Computed values

amorphous InGaZnO4 with a low mass density of 5.24 g cm⁻³, O atom (bonded to 3 In and 1 Ga; 3.12 Å from the defect) at an O vacancy (charge +2; the missing O was bonded to 1 In, 1 Ga and 1 Zn; nearest metals In at 2.5 Å, Zn at 2.7 Å, Ga at 2.8 Å, Zn at 3.0 Å and In at 3.1 Å)
functional: LAK on r2SCAN geometries
remark: such values missed their lab check; a learned potential made the glass
nuclear quadrupole coupling constant C_Q of ¹⁷O: -4.13 MHz